Q: What does r2SCAN meta-GGA give for MgCa<sub>2</sub>Si<sub>2</sub>O<sub>7</sub> (space group P2<sub>1</sub>/c)?
A: The frequency ω of the strongest infrared-active mode is 922 cm^-1, the IR intensity of the most intense mode is 619 km/mol, the summed IR intensity ΣI_IR is 7506 km/mol and the highest polar LO phonon frequency is 1064 cm^-1.

Q: What does r2SCAN meta-GGA give for Pb2(CO3)Br2 (space group P4/mbm)?
A: The frequency ω of the strongest infrared-active mode is 1500 cm^-1, the IR intensity of the most intense mode is 2871 km/mol, the summed IR intensity ΣI_IR is 5983 km/mol and the highest polar LO phonon frequency is 1564 cm^-1.

Q: What does r2SCAN+U and HSE06 give for Fe<sub>2</sub>CaO<sub>4</sub> (space group Pnma)?
A: The frequency ω of the strongest infrared-active mode is 293 cm^-1, the IR intensity of the most intense mode is 1907 km/mol, the summed IR intensity ΣI_IR is 6497 km/mol and the highest polar LO phonon frequency is 663 cm^-1.

Q: What does r2SCAN meta-GGA give for PdBa<sub>2</sub>H<sub>4</sub> (space group Pnma)?
A: The frequency ω of the strongest infrared-active mode is 422 cm^-1, the IR intensity of the most intense mode is 1037 km/mol, the summed IR intensity ΣI_IR is 7766 km/mol and the highest polar LO phonon frequency is 1333 cm^-1.

Q: What does r2SCAN+rVV10 and r2SCAN give for InYSe<sub>2</sub> (space group R3m)?
A: The frequency ω of the strongest infrared-active mode is 149 cm^-1, the IR intensity of the most intense mode is 798 km/mol, the summed IR intensity ΣI_IR is 1433 km/mol and the highest polar LO phonon frequency is 232 cm^-1.

Task: estimate the r2SCAN and HSE06 result for Ag2P2O7 (space group C2/c).
Answer: frequency ω of the strongest infrared-active mode 1023 cm^-1, IR intensity of the most intense mode 1991 km/mol, summed IR intensity ΣI_IR 9883 km/mol and highest polar LO phonon frequency 1208 cm^-1

Q: What does r2SCAN meta-GGA give for MoMgO<sub>4</sub> (space group P2/c)?
A: The frequency ω of the strongest infrared-active mode is 665 cm^-1, the IR intensity of the most intense mode is 1327 km/mol, the summed IR intensity ΣI_IR is 6476 km/mol and the highest polar LO phonon frequency is 899 cm^-1.

Q: What does r2SCAN meta-GGA give for CaB6O10 (space group P21/c)?
A: The frequency ω of the strongest infrared-active mode is 1357 cm^-1, the IR intensity of the most intense mode is 1979 km/mol, the summed IR intensity ΣI_IR is 15721 km/mol and the highest polar LO phonon frequency is 1520 cm^-1.

Task: estimate the r2SCAN+rVV10 and r2SCAN result for SrAg2TeSe (space group P3m1).
Answer: frequency ω of the strongest infrared-active mode 132 cm^-1, IR intensity of the most intense mode 378 km/mol, summed IR intensity ΣI_IR 681 km/mol and highest polar LO phonon frequency 178 cm^-1

Q: What does r2SCAN meta-GGA give for Ga<sub>4</sub>CaSrO<sub>8</sub> (space group Imm2)?
A: The frequency ω of the strongest infrared-active mode is 648 cm^-1, the IR intensity of the most intense mode is 867 km/mol, the summed IR intensity ΣI_IR is 7654 km/mol and the highest polar LO phonon frequency is 825 cm^-1.

Task: estimate the r2SCAN+U and HSE06 result for perovskite MnTmO<sub>3</sub>.
Answer: frequency ω of the strongest infrared-active mode 376 cm^-1, IR intensity of the most intense mode 625 km/mol, summed IR intensity ΣI_IR 4030 km/mol and highest polar LO phonon frequency 714 cm^-1

Q: What does r2SCAN meta-GGA give for Nb<sub>3</sub>LiO<sub>8</sub> (space group P2<sub>1</sub>/c)?
A: The frequency ω of the strongest infrared-active mode is 569 cm^-1, the IR intensity of the most intense mode is 2647 km/mol, the summed IR intensity ΣI_IR is 20420 km/mol and the highest polar LO phonon frequency is 910 cm^-1.

Q: What does r2SCAN+rVV10 and r2SCAN give for LiSO<sub>3</sub>F (space group C2/m)?
A: The frequency ω of the strongest infrared-active mode is 1256 cm^-1, the IR intensity of the most intense mode is 643 km/mol, the summed IR intensity ΣI_IR is 2634 km/mol and the highest polar LO phonon frequency is 1413 cm^-1.

Q: What does r2SCAN and HSE06 give for Sc<sub>2</sub>Gd<sub>2</sub>BaO<sub>7</sub> (space group P4<sub>2</sub>/mnm)?
A: The frequency ω of the strongest infrared-active mode is 290 cm^-1, the IR intensity of the most intense mode is 2815 km/mol, the summed IR intensity ΣI_IR is 12086 km/mol and the highest polar LO phonon frequency is 717 cm^-1.

Q: What does r2SCAN+U+rVV10 and HSE06 give for CoSb<sub>2</sub>F<sub>12</sub> (space group P-1)?
A: The frequency ω of the strongest infrared-active mode is 584 cm^-1, the IR intensity of the most intense mode is 432 km/mol, the summed IR intensity ΣI_IR is 2941 km/mol and the highest polar LO phonon frequency is 725 cm^-1.

Q: What does r2SCAN meta-GGA give for SnZnLi<sub>2</sub>Se<sub>4</sub> (space group Pc)?
A: The frequency ω of the strongest infrared-active mode is 314 cm^-1, the IR intensity of the most intense mode is 219 km/mol, the summed IR intensity ΣI_IR is 1818 km/mol and the highest polar LO phonon frequency is 362 cm^-1.